DFT results

We ran PBEsol on Sc3Pt2In [P4/mmm] (remark: without LO-TO splitting) and found that its highest phonon wavenumber at q = 0 (without LO–TO splitting) is 280 1/cm.

When Co2Ag3Al3 [P4/mmm] is calculated with r2SCAN (remark: doubtful; without LO-TO splitting), the highest phonon wavenumber at q = 0 (without LO–TO splitting) is 310 1/cm.

When C2H6Cl2SO [No. 4] (P = 4 GPa) is calculated with PET-MAD-S 1.6+D3(BJ) (machine-learned potential) (remark: without LO-TO splitting), the highest phonon wavenumber at q = 0 (without LO–TO splitting) is 3240 1/cm.

When LaCoIrAsP [No. 21] is calculated with PBEsol (remark: without LO-TO splitting), the highest phonon wavenumber at q = 0 (without LO–TO splitting) is 402 1/cm.

When AgRbLi2Te2 [No. 99] is calculated with PBEsol (remark: without LO-TO splitting), the highest phonon wavenumber at q = 0 (without LO–TO splitting) is 407 1/cm.

We ran rVV10 on C24H12 (coronene) [No. 14] (P = 1 GPa) (remark: without LO-TO splitting) and found that its highest phonon wavenumber at q = 0 (without LO–TO splitting) is 3141 1/cm.

When Cd7S6Te [No. 166] is calculated with PET-MAD-S 1.6 (machine-learned potential) (remark: without LO-TO splitting), the highest phonon wavenumber at q = 0 (without LO–TO splitting) is 283 1/cm.

When CaYPd2Sn2 [No. 164] is calculated with PET-MAD-S 1.6 (machine-learned potential) (remark: without LO-TO splitting), the highest phonon wavenumber at q = 0 (without LO–TO splitting) is 207 1/cm.